DFT results

According to r²SCAN + Boltzmann transport with a constant mean free path, Mg4Rh7P6 [Im-3m] (r2SCAN structure) (remark: this method missed its lab check) has an apparent carrier conc. n_Hall at 295 K (from magnitude of avg. R_H) of 0.673 ×10²² cm⁻³ and a Hall mobility per nm of mean free path at 295 K of 3.06 cm² V⁻¹ s⁻¹.